Computed values

| Crystal | Symmetry | System | Functional | Remark | Result |
|---|---|---|---|---|---|
| CH3CH2OH* dissociation to CH2CH2OH* and H* on the Ir(111) surface with 1.9 preadsorbed EtCp ligands per nm² | - | surface cell area 1.61 nm² | harmonic transition-state theory on rev-vdW-DF2 | this method missed its lab check on clean surfaces' barriers | log10 of the forward rate constant in s⁻¹ (200 °C) 3.0; log10 of the forward rate constant in s⁻¹ (300 °C) 4.4; log10 of the forward rate constant in s⁻¹ (400 °C) 5.4; log10 of the backward rate constant in s⁻¹ (300 °C, per site at unit coverages) 6.0 |
| bare TiN(100) | - | O atom (in CO; bonded to C) of the adsorbed product of the step CCTBA → CO* + C11H10Co2O5* (CCTBA dissociates at its Co-C bond), coverage 0.86 per nm² | r2SCAN ΔSCF on r2SCAN+rVV10 geometries | its lab check passed, but had no case like this; the product may have lower forms | core-level O 1s binding energy (from the Fermi level, calibrated to one measured line) 533.26 eV |
| Al2SbAs | P-4m2 | H on Sb's site, an ordered alloy | r2SCAN+rVV10 | - | distance from the H atom to its nearest neighbour, Al (charge 0) 1.86 Å; displacement of the H atom from the lattice site (charge 0) 1.43 Å |
| clean (-111) face of HfO2 in the monoclinic phase | - | N atom (in C4H12HfN2; bonded to 2 C and Hf) of the adsorbed product of the step Hf(NMe2)3* → Hf(NMe2)2* + NMe2* (earlier: Hf(NMe2)4 dissociates at its bond to NMe2), surface coverage 0.76 nm⁻² | r2SCAN ΔSCF on r2SCAN+rVV10 geometries | its lab check passed, but had no case like this; the product may have lower forms | core-level N 1s binding energy (from the vacuum level of the adsorbate-free surface, calibrated to one measured line) 402.75 eV |
| bare Al(111) slab | - | surface Al atom (bonded to 6 Al, and to Cl and Ta of the adsorbate; 0.3 Å above the adsorbate-free surface's top heavy atom) beside the adsorbed product of the step TaCl5 → TaCl4* + Cl*, surface coverage 0.91 nm⁻² | r2SCAN on r2SCAN+rVV10 geometries | the product may have lower forms | Bader charge of Al (ground state) 0.71 e; Bader charge of Al (with the core hole, counting its charge) -0.52 e |
| amorphous gallium zinc oxide with an atomic Ga:Zn ratio of 1:2 | - | O atom (bonded to 1 Ga and 2 Zn; 3.81 Å from the defect) at interstitial H (charge -1; as H on metal; nearest metals Zn at 1.6 Å, Zn at 1.7 Å, Ga at 2.5 Å, Zn at 2.9 Å and Zn at 2.9 Å) | r2SCAN | such values missed their lab check; a learned potential made the glass; usually not the lowest form at this charge; includes a lasting rearrangement of the glass | quadrupole coupling C_Q of ¹⁷O 4.82 MHz; field-gradient asymmetry η 0.40 |
| BaF2 | Fm-3m | cubic fluorite, shear plane (001), shear direction [110], all other σij = 0 | HSE06 on r2SCAN geometries | the same calculation in r2SCAN missed its lab check; in r2SCAN an instability sets in before the peak | ideal shear strength (estimated at r2SCAN's peak strain) 5.03 GPa |
| bare monoclinic WO3(001) | - | etch step *W + *OH + HCl(g) → *W-Cl + H2O(g) (HCl turning OH into H2O; once the site has reacted with 1 HCl), 1.08 nm² cell | HSE06-D3(BJ)//r2SCAN+rVV10 | not checked against measurements; other bonds change too | reaction energy (from the separated reactants to the separated products, at the best site found) 0.20 eV |
| fluorinated α-Al2O3(1-102), with 8.2 terminal F and 8.2 bridging F per nm² | - | surface Al atom (bonded to 3 F, and to Cl of the adsorbate; 0.4 Å above the adsorbate-free surface's top heavy atom) beside reacted HfCl4 (split into Cl3Hf (on F) and Cl (on Al)), coverage 0.82 per nm² | HSE06 ΔSCF on r2SCAN+rVV10 geometries | its lab check passed, but had no case like this; the surface is metastable, as it has a lower form; its calibration, in a metal, may not carry over; other products may be lower | core-level Al 2p3/2 binding energy (from the vacuum level of the adsorbate-free surface, calibrated to one measured line) 84.90 eV |
| 2×1-reconstructed (100) face of germanium with each row consisting of identically oriented SH–Ge–Ge–H dimers | - | band of the S-H stretch of weakly hydrogen-bonded SH bonded to Ge (2 modes per cell) at the reacting site before the step S-H* + MoO2Cl2 → S-MoO2Cl* + HCl, cell area 1.3 nm² | PBEsol | not checked against measurements | infrared intensity (per cell, field normal to the surface) 0.2 km/mol |
| In-Ga-Zn oxide (amorphous, 2:1:2 metal atomic ratio) | - | Zn atom (bonded to 5 O; 3.52 Å from the defect) at interstitial H (charge +1; as a hydroxyl; nearest metals Ga at 2.4 Å, Zn at 2.4 Å, Ga at 2.9 Å, Zn at 3.0 Å and In at 3.3 Å) | LAK on r2SCAN geometries | such values missed their lab check; a learned potential made the glass | quadrupole coupling C_Q of ⁶⁷Zn -14.5 MHz |
| protonolysis reaction RuClF4(g) + HCl(g) → RuCl2F3(g) + HF(g) | - | - | CCSD(T)//ωB97X-D3(BJ) | the same calculation in ωB97M-V missed its lab check on transition metals' reaction enthalpies | reaction enthalpy at 298 K -35.5 kJ/mol |
| amorphous indium zinc oxide with an atomic In:Zn ratio of 1:2 | - | O atom (bonded to 2 In and 3 Zn; 2.90 Å from the defect) at an O vacancy (charge 0; the missing O was bonded to 1 In and 3 Zn; nearest metals Zn at 1.5 Å, Zn at 1.7 Å, Zn at 1.8 Å, In at 2.8 Å and In at 2.9 Å) | r2SCAN | such values missed their lab check; a learned potential made the glass | quadrupole coupling C_Q of ¹⁷O 1.72 MHz; field-gradient asymmetry η 0.65 |
| gaseous Ti(OtBu) | - | name: (tert-butoxo)titanium | CCSD(T)//ωB97X-D3(BJ) | not checked against measurements; a ground state's spin is unsure; spin-contaminated; this method's vertical and adiabatic electronic energies are in an impossible order, so at least one is poor | vertical ionization energy 6.06 eV; adiabatic ionization energy (the cation is rearranged) 6.19 eV |
| otherwise H-covered Si(001)-2×1 | - | reaction P(SiH3)3(g) → P(SiH3)2* + SiH3* (dissociative adsorption) at neighbouring atoms of two dimers in one row (bare Si and bare Si), 2.36 nm² cell | transition-state theory on ωB97M-V//r2SCAN+rVV10 | r2SCAN+rVV10 missed its lab check on barriers; a lower path may exist | log10 of the rate constant of crossing the barrier in s⁻¹ (from the adsorbed state, 400 °C) 11.1; log10 of the rate constant of crossing the barrier in s⁻¹ (from the adsorbed state, 600 °C) 11.5; log10 of the rate constant of crossing the barrier in s⁻¹ (from the adsorbed state, 800 °C) 11.7; log10 of the rate constant of crossing the barrier in s⁻¹ (from the adsorbed state, 1000 °C) 11.8 |
| Pca2_1 Hf0.5Zr0.5O2 (101) slab in vacuum (8 cation layers) | - | polar axis along c, alternating Hf and Zr planes, 3 HF adsorbed per 37 Å² surface cell on each side | r2SCAN+rVV10 | not checked against measurements; it may have no barrier to the lower form; only metastable | mean bond length in cation layer 1 (counted from the polarization's positive face) 2.085 Å; mean bond length in cation layer 2 (counted from the polarization's positive face) 2.123 Å; mean bond length in cation layer 3 (counted from the polarization's positive face) 2.129 Å; mean bond length in cation layer 4 (counted from the polarization's positive face) 2.124 Å; mean bond length in cation layer 5 (counted from the polarization's positive face) 2.129 Å; mean bond length in cation layer 6 (counted from the polarization's positive face) 2.125 Å |
| amorphous SiO2 with 2.1 OSiMe3 and 2.1 OH per nm² | - | F atom (bonded to Hf; one of 4 alike) of intact adsorbed HfF4, coverage 0.69 per nm² | HSE06 ΔSCF on r2SCAN+rVV10 geometries | not checked against measurements; one small patch, and a learned potential made the glass; the surface is metastable, as it has a lower form | core-level F 1s binding-energy shift (relative to F bonded to Hf in gaseous HfF4) -3.06 eV |
| Mo(acac)3 adsorbed on Mo(110) precovered with 14.3 Al per nm² | - | 1.75 nm² cell, acac: acetylacetonate | rev-vdW-DF2 | - | net Bader charge on the adsorbate 0.10 e; work function change on adsorption -1.05 eV; highest harmonic wavenumber of the adsorbate 3114 cm-1 |
| AlRu | Pm-3m | gold diffusion via vacancies, starting from an Au_Al–V_Al pair, whose minimum-energy arrangement puts Au on the Ru sublattice | PBEsol on r2SCAN geometries | not checked against measurements; a structure wasn't relaxed in its final electronic state; the lowest pair isn't fully relaxed; a lower, disordered structure isn't counted; an upper bound; activation energies built on it missed their lab check | migration barrier (in all three dimensions) 3.57 eV; top of the highest hop in which the guest moves (above the lowest guest-vacancy pair) 1.25 eV |
| reaction Cu(P(CH3)3)(acac)* → Cu(CH3C(O)CHC(CH2)O)(P(CH3)3)* + H* on Al-terminated θ-CuAl2(001) precovered with 15.9 Al per nm² | - | 1.83 nm² cell, acac: acetylacetonate | harmonic transition-state theory on r2SCAN+rVV10//rev-vdW-DF2 | the same calculation in rev-vdW-DF2 missed its lab check on clean surfaces' barriers; the surface itself rearranges; may be too fast, as any rise to the separated fragments isn't counted | log10 of the reaction probability per collision from the gas (300 °C) 0.0 |
| Ru | P63/mmc | free-standing 0.68 nm thick (11-20) film, 5 atomic layers, with 5 N atoms/nm² adsorbed in an ordered layer on the top face, 300 K, current along [0001] | RPBE on rescaled r2SCAN geometries | not checked against measurements; functionals differ widely on its moments | ballistic conductance per width 8.19 G₀/nm; ballistic conductance per cross-sectional area 0.928 ×10¹⁵ S/m²; ratio to the bulk's ballistic conductance per area 0.563; ratio to the bulk's conductivity (at the same constant relaxation time) 0.226; share of the ballistic conductance in the majority spin channel 56 %; ratio to the clean film's ballistic conductance (along the same crystal direction) 0.690 |
| Zn2SnO4 (P4122) with 3.12% of the Zn atoms replaced by Ti (7.7×10²⁰ cm⁻³) | - | periodic neutral impurity centers, 6 O in the first coordination shell, pristine r2SCAN lattice vectors, non-SOC calculation | TASK on r2SCAN geometries | not checked against measurements | shift on doping of the lowest level into which the conduction band edge splits (majority spin) -0.058 eV; spectral weight of the lowest level into which the conduction band edge splits (majority spin) 85 %; shift on doping of the second-lowest level into which the conduction band edge splits (majority spin) 0.114 eV; spectral weight of the second-lowest level into which the conduction band edge splits (majority spin) 13 % |
| SiC | F-43m | C-site Si in the core of the 90° C-core Shockley partial, Burgers vector 1/6⟨112⟩, line along ⟨110⟩, glide plane (111), core structure: glide set, with the double-period reconstruction, one defect per 12.3 Å of line | HSE06 on r2SCAN geometries | the same calculation in r2SCAN missed its lab check in Si | binding energy to the dislocation (positive if they attract, Fermi level 0.55 eV above the valence band) 3.51 eV; binding energy to the dislocation (positive if they attract, Fermi level 2.23 eV above the valence band) 3.08 eV |
| substitutional aluminum (Al_In) near the interface in an amorphous Al2O3-on-In3GaZn2O8 stack, both layers amorphous | - | distance from interface 1 into the amorphous Al2O3: 0.1 Å | HISS | one site in one model; a metastable level in HSE06; involves a charge at which the stack's own anions bond to each other; the same calculation in HSE06 missed its lab check | transition level above valence band of amorphous In3GaZn2O8 (+2/+1) 1.81 eV |